Simulation summary

PET-OMAD-S (machine-learned potential) run on ordered PtSe1.5S0.5 [P2/m] (remark: doubtful: it includes the strain energy of another functional's geometry) finished: ΔE_mix vs. R-3m PtS2 and R-3m PtSe2 = 5.018 meV/atom